Simulation summary

At the r²SCAN+rVV10 level, SnGe2Si (space group I-42d) shows a density of 4.96 g/cm³, an energy above competing phases of 35 meV/atom and a cohesive energy of 4.06 eV/atom.

At the HSE06 level, Nb2Li6O7 (space group P-1) shows a calculated band gap of 1.29 eV.

At the HSE06 level, Al2Be3N4 (space group P6_3/mmc) shows a calculated band gap of 5.36 eV.

At the HSE06 level, xenotime-type lutetium orthoarsenate shows a calculated band gap of 6.03 eV.

According to r2SCAN, NaRb2PO4 (space group P2_13) has a volume of 16.8 Å³ per atom.

At the DD-r²SCANH with spin-orbit coupling level, ZnHg2MgSe4 (space group I-4) shows an excess of the least direct gap over the band gap by DD-r2SCANH of 0.00 eV.

According to r2SCAN, Pt9Rh3Y4 (space group R-3) has a shear modulus of 66 GPa and a Young's modulus of 178 GPa.

According to r2SCAN, TiLaSbO6 (space group P2/m) has a density of 5.45 g/cm³ and a cohesive energy of 5.97 eV/atom.

At the r²SCAN+rVV10 level, Hg5Cd5Te2S8 (space group P21) shows a shear modulus of 14 GPa and a Young's modulus of 39 GPa.

According to the study of adsorption in HSE06+D4 (starting from r²SCAN's structures), the (110) surface of NaBaAgSiO4 (space group P212121) has an adsorption energy of CO by HSE06+D4 of -0.42 eV.

At the r²SCAN+rVV10 level, 2H-WSeS (space group P63mc) shows a formation energy of -0.76 eV per atom.

According to r2SCAN, (NH4)2NaAgZn4F12 (space group Pm) has a net magnetic moment of 0.00 μB per atom.

According to r²SCAN+rVV10, Mg3YCaLiN4 (space group Pc) has a calculated band gap of 2.70 eV.

According to r2SCAN, TiClF3 (space group I41/a) has a formation energy of -3.17 eV per atom.

According to HSE06, Cs8W3TeO16 (space group Pm) has a calculated least direct gap of 5.24 eV and a calculated band gap with spin-orbit coupling of 5.25 eV.

At the r2SCAN level, Zr3Sr2N5 (space group R-3m) shows a net magnetic moment of 0.00 μB per atom.

According to HSE06, Ti4NiMgO10 (space group Pmma) has a density of 4.01 g/cm³ and an energy above competing phases of 13 meV/atom.

According to r²SCAN+rVV10, Cd4Hg6AgGdTe4Se8 (space group P1) has a volume of 31.0 Å³ per atom.

At the r2SCAN level, Sc6K2Se3S6 (space group P-31m) shows a net magnetic moment of 0.00 μB per atom.

According to r2SCAN, In7Pd22V3 (space group Cmmm) has a volume of 15.8 Å³ per atom.

At the G₀W₀@r²SCAN level, GaInNa2Ge4N8 (space group P1) shows a calculated band gap by G0W0 of 3.10 eV.

According to r²SCAN+rVV10, Pb2ZnHf4 (space group I4/mmm) has a volume of 23.7 Å³ per atom.

According to r2SCAN, the (301) surface of PdNi8 (space group I4/mmm) has an adsorption energy of O by r2SCAN of 0.04 eV.

At the r²SCANh level, Hg2Hf3N2 (space group R-3m) shows a volume of 15.7 Å³ per atom.